First-principles data

the aqueous cleavage of the Si-Si bond of Si(OH)3-SiH2SiH3 (a cluster model of silicon) by OH⁻, 3 further explicit waters, etchant at 1 mol/L, associative path | LC-ωPBE-D3(BJ)/SMD//B3LYP-D4 (remark: this method missed its lab check) | Gibbs energy barrier at 25 °C (largest rise from the reactants or any minimum reached first) 49.5 kJ/mol | log10 of the Eyring rate per bond in s⁻¹ (25 °C, 1 mol/L of etchant) 4.1
a-InGaO (In:Ga = 2:1), Ga atom (neighbours O at 1.84, 1.86, 1.96 and 2.03 Å; H at 1.75 Å; nearest metal In at 2.97 Å; 1.75 Å from the defect) at an O vacancy holding one H (charge +1; as H on metal; the missing O was bonded to 2 In and 2 Ga; nearest metals Ga at 2.0 Å, In at 2.0 Å, In at 2.2 Å, Ga at 2.5 Å and Ga at 3.7 Å) | DFT-r2SCAN (remark: such values missed their lab check; a learned potential made the glass) | quadrupole coupling C_Q of ⁷¹Ga -10.0 MHz | field-gradient asymmetry η 0.31
amorphous oxide with a metal composition of In:Ga:Zn = 2:1:2, O atom (bonded to 3 In and 1 Zn at 1.99 to 2.17 Å), defect-free, quenched sample 5 | HSE06 on r2SCAN geometries (remark: such values missed their lab check; a learned potential made the glass) | quadrupole coupling C_Q of ¹⁷O -2.09 MHz
isolated Mg atom on a suspended pristine InSe monolayer | rev-vdW-DF2 on r2SCAN+rVV10 geometries (remark: the same calculation in r2SCAN+rVV10 missed its lab check; may not be converged; a lower state that displaces an atom of the sheet isn't counted) | binding energy (at its deepest site, against the free atom, positive if bound) 0.27 eV
wurtzite GaN co-doped with Be (12.5% of cation sites) and Sn (12.5% of cation sites), stress-free, one quasi-random Ga36Be6Sn6N48 cell, uniform polarization reversal through the layered hexagonal structure | r2SCAN+rVV10 (remark: not checked against measurements) | switching barrier 412.3 meV per formula unit | energy of the reversed state relative to the start, with the dopants left in place 0.1 meV per formula unit | spontaneous polarization (half the charge switched along c) 133.4 μC/cm²
H-covered Ge(110), reaction CH3(g) + H* → CH4(g) (abstraction by a radical) at a surface Ge atom, 1.36 nm² cell | HSE06-D3(BJ)//r2SCAN+rVV10 (remark: not checked against measurements) | adsorption energy before reaction (negative if bound) -0.14 eV | reaction energy (from the separated reactants to the separated products) -1.60 eV | reaction energy (from the separated reactants to the adsorbed products, before desorption) -1.73 eV | desorption energy of the gaseous product 0.13 eV
a-InGaZnO₄ model prepared by cooling at 3 K/ps, O atom (bonded to 1 In and 2 Ga at 1.86 to 2.16 Å), defect-free, quenched sample 6 | DFT-r2SCAN (remark: such values missed their lab check; a learned potential made the glass) | quadrupole coupling C_Q of ¹⁷O 5.62 MHz | field-gradient asymmetry η 0.19
alpha-quartz GeO₂ (P3₁21), H interstitial (Hᵢ), net spin 0 μB at charge +1 and 1 μB at charge 0 | DFT-r2SCAN (remark: one charge is never the lowest (negative U); such values missed their lab check) | relaxation energy (charge +1, from the geometry of charge 0) 2.19 eV | Huang Rhys factor (charge +1, from the geometry of charge 0) 86 | effective phonon energy (charge +1, along the +1/0 configuration coordinate) 23 meV | effective phonon energy (charge 0, along the +1/0 configuration coordinate) 20 meV | emission width at 0 K (hole capture at charge 0) 0.57 eV
(100)-oriented Si₀.₅Ge₀.₅ in the 2×1 dimer reconstruction with one chemisorbed H at every dimer atom, C atom (in C4H9O; bonded to O and 3 C) of reacted tBuOH (split into C4H9O (on Si) and H (on Ge)), coverage 0.82 per nm² | r2SCAN on r2SCAN+rVV10 geometries (remark: one random arrangement of the alloy; other products may be lower) | Bader charge of C (ground state) 0.51 e | Bader charge of C (with the core hole, counting its charge) -0.56 e | adsorbate's gain of Bader electrons with the core hole (which overstates the charge transfer) 0.15
amorphous HfO₂ capacitor with Ti₃AlC(001) electrodes, Al atom (bonded to 1 O at 1.82 Å and 8 Ti at 2.70 to 3.16 Å; bonded to the added O; in the electrode's outer plane) at interstitial O (1.8 Å into the amorphous HfO2 from the electrode's outer plane) in a stack | PBEsol ΔSCF on r2SCAN geometries (remark: atoms' shifts narrowly missed their lab check; one small model of the interface; the stack's own moments are left out) | core-level Al 2p binding energy (from the Fermi level, calibrated to one measured line) 72.93 eV
VN (vanadium nitride) (P6̄m2), Bi atom occupying a vanadium lattice site (Bi_V) | RPBE on r2SCAN geometries (remark: not checked against measurements) | solution energy (against bulk Bi and bulk V) 9.17 eV
Si(100)-(2×1), with one Cl on each dimer atom, etch step Cl(g) → Cl (on its neighbour Si), with none of the surface's bonds parted (the first reaction of Cl• near the C-Si back bond of (*Si)2(*SiCl)CCl; C in place of the reacting Si atom), 1.18 nm² cell | rev-vdW-DF2//r2SCAN+rVV10 (remark: r2SCAN+rVV10 missed its lab check on barriers; a structure isn't fully relaxed; another bond may react more easily; its electronic state is in doubt; semilocal DFT tends to lower or remove radicals' barriers; the etchant has already bound at the start; the saddle covers only part of the step; the saddle may be that of another motion) | reverse barrier 0.13 eV
hydroxylated m-HfO₂ (001) facet with 7.6 bridging OH groups per nm², ordered monolayer of the silanetriol C18H40O3Si (O-H* + R-Si(OH)3 → O-Si(OH)2R* + H2O, R = octadecyl), 3.79 molecules per nm², 1 per cell | rev-vdW-DF2 (remark: this kind of calculation missed its lab check; the silanes aren't cross-linked) | monolayer thickness (from the uncoated surface's top atom to the molecules', not counting H) 16.8 Å
IrSi (Pnma), Sb migration by the vacancy mechanism, on Si's site, paired with a vacancy of Si, axes b < a < c | optB86b-vdW on r2SCAN geometries (remark: not checked against measurements; an upper bound; activation energies built on it missed their lab check) | migration barrier (along [010]) 1.47 eV | upper bound on the migration barrier (in all three dimensions) 3.01 eV | top of the highest hop in which the guest moves (above the lowest guest-vacancy pair) 1.27 eV
transition state of nitrogen in-diffusion at the (100) surface of molybdenum, 1.3 N atoms/nm², between its most stable site on the surface and that up to 2.15 Å deep | rev-vdW-DF2 | largest displacement of a host atom 0.41 Å | strain energy of the host lattice 1.46 eV
Al(CH₃)₂ adsorbed on the CH₃-precovered (6.6 nm⁻²), Al/Co-terminated CoAl(110) surface, 0.91 nm² cell | RPBE//rev-vdW-DF2 (remark: the same calculation in rev-vdW-DF2 missed its lab check on clean surfaces; the layer rearranges into a higher form than its reference, and a lower one may exist; an adsorbed state may be short-lived) | formation energy (against Al(s), CH4(g) and H2(g)) 1.75 eV | change in adsorption energy from the clean surface (positive if weaker) 1.19 eV
antiferrodistortive SrTiO₃, Ti-site vacancy (VTi), net spin 1 μB at charge -1 and 0 μB at charge -2, in a metastable form at charge -1 | DD-r2SCAN (remark: one charge is never the lowest (negative U); depends on the cell's size; may include a distortion of the host itself) | mass-weighted displacement ΔQ between the charge states (-1/-2) 3.25 amu^½ Å | largest displacement of an atom between the charge states (-1/-2) 0.24 Å
BiSbTe₃ (P2/m), Cl atom occupying a Te lattice site (ClTe), an ordered alloy, on the 1e site with 2 Sb + 4 Bi neighbours at a mean 3.23 Å | r2SCAN+rVV10 with HSE06 band edges (remark: a further charge may be stable; this method missed its lab check) | highest stable charge 1 e | lowest stable charge 0.00 e
an extra Ni atom in amorphous In2O3, charge +3, Fermi level at mid-gap, mean over cells' lowest sites | DFT-r2SCAN (remark: not checked against measurements; a learned potential made the glass) | solution energy (against bulk Ni) -1.96 eV | solution energy (against a free Ni atom) -6.56 eV
free-standing 6-cation-layer (0001) slab of hexagonal P-3m1 La₂O₃, indexed on a 3.9 × 3.9 × 6.1 Å cell, 2×2 cell, bare, doped with 2 N for O and 1 O vacancy per 53 Å² cell, dopants in the second cation layer | PBEsol on r2SCAN+rVV10 geometries (remark: not checked against measurements) | solution energy (taking up NH3 and giving off H2O) 3.628 eV per N | change on doping in the vacuum-level step (face near the dopants minus far face) -0.42 eV
N_O defect near the interface between amorphous Al₂O₃ and the amorphous InGaZn₄O₇ beneath it, 0.3 Å into the amorphous Al2O3 from interface 1, at a site bonded to 1 Al + 1 Ga + 2 Zn | TASK (remark: one site in one model; a metastable level in HSE06; the glass itself may hold the carrier; includes a wider rearrangement of the stack; the same calculation in HSE06 missed its lab check) | transition level above valence band of amorphous InGaZn4O7 (0/-1) 0.40 eV
wurtzite AlN, defect pair of an Al-site vacancy and a C atom occupying a N lattice site (VAl–CN), net spin 1 μB at charge +3 and 0 μB at charge +2 | HISS (remark: it has rearranged away from the named sites; the same atoms are lower as another defect; an unsure charge correction; such values missed their lab check) | relaxation energy (charge +3, from the geometry of charge +2) 1.03 eV | Huang Rhys factor (charge +3, from the geometry of charge +2) 22 | effective phonon energy (charge +3, along the +3/+2 configuration coordinate) 40 meV | relaxation energy (charge +2, from the geometry of charge +3) 1.30 eV | Huang Rhys factor (charge +2, from the geometry of charge +3) 24 | effective phonon energy (charge +2, along the +3/+2 configuration coordinate) 49 meV
the aqueous cleavage of the Si-Si bond of Si(OH)3-SiH2BH3⁻ (a cluster model of boron-doped silicon) by HF2⁻, 3 further explicit waters, etchant at 1 mol/L, associative path | PBE0-D3(BJ)/SMD//B3LYP-D4 (remark: this method missed its lab check; continuum solvation is poor at so high a charge) | Gibbs energy barrier at 25 °C (largest rise from the reactants or any minimum reached first) 122.9 kJ/mol | log10 of the Eyring rate per bond in s⁻¹ (25 °C, 1 mol/L of etchant) -8.7
HfZrO4 (Pc), Ga on Hf's site next to Ti on Hf's site, polar orthorhombic phase, Hf and Zr in alternate (001) planes, charge 0, spin 1/2, about C1 symmetry, nucleus: Zr with 7 O at 2.03 to 2.29 Å, 3.53 Å from the atom with the most spin | DFT-HSE06 (remark: hardly checked against measurements for such a metal; a lower, rearranged state exists; the isotropic part is numerically unsure by about 3 MHz; the isotropic part lacks core polarization) | isotropic ⁹¹Zr hyperfine coupling a 5.04 MHz